Computed values

Q: What does optB88-vdW//rev-vdW-DF2 give for the reaction Ir(acac)(CO)2(g) + 1/2 CH3OH(g) → Ir(s) + Hacac(g) + 1/2 HCHO(g) + 2 CO(g) (Hacac: acetylacetone (enol), acac: acetylacetonate) (remark: this method missed its lab check, putting depositions too far uphill)?
A: The reaction energy without zero-point or thermal corrections is 1.73 eV, the ΔG_rxn (200 °C, each gas at 1 bar) is 0.12 eV, the ΔG_rxn (300 °C, each gas at 1 bar) is -0.18 eV and the ΔG_rxn (400 °C, each gas at 1 bar) is -0.47 eV.

Q: What does RPBE//rev-vdW-DF2 give for the reaction 5 Mo(CO)6(g) + 3/2 Si2H6(g) → Mo5Si3(s) + 30 CO(g) + 9/2 H2(g) (remark: this method missed its lab check, putting depositions too far uphill)?
A: The reaction energy without zero-point or thermal corrections is 19.47 eV, the ΔG_rxn (200 °C, each gas at 1 bar) is -0.79 eV, the ΔG_rxn (300 °C, each gas at 1 bar) is -4.63 eV and the ΔG_rxn (400 °C, each gas at 1 bar) is -8.42 eV.

Task: estimate the r2SCAN+rVV10//rev-vdW-DF2 result for the reaction 5 Al(CH3CH(CH2)CH3)3(g) + TiI4(g) → TiAl(s) + 4 Al(CH3CH(CH2)CH3)2I(g) + 7 CH3C(CH2)CH3(g) + 7/2 H2(g) (remark: this method missed its lab check, putting depositions too far uphill).
Answer: reaction energy without zero-point or thermal corrections 4.74 eV, ΔG_rxn (200 °C, each gas at 1 bar) -2.43 eV, ΔG_rxn (300 °C, each gas at 1 bar) -3.72 eV and ΔG_rxn (400 °C, each gas at 1 bar) -5.01 eV

Task: estimate the rev-vdW-DF2 result for the reaction Pt(CH3)3Cp(g) + CH3CH2I(g) + 2 H2(g) → Pt(s) + CpH(g) + C2H4(g) + 3 CH4(g) + HI(g) (remark: this method missed its lab check, putting depositions too far uphill).
Answer: reaction energy without zero-point or thermal corrections -2.22 eV, ΔG_rxn (200 °C, each gas at 1 bar) -3.43 eV, ΔG_rxn (300 °C, each gas at 1 bar) -3.69 eV and ΔG_rxn (400 °C, each gas at 1 bar) -3.93 eV